{"compound": "Ru₂Co₂Ni", "space_group": "P2/m", "system": "-3% biaxial strain parallel to (001), zero out-of-plane strain", "method": "HSE06", "calculated E_g [eV]": 0.00}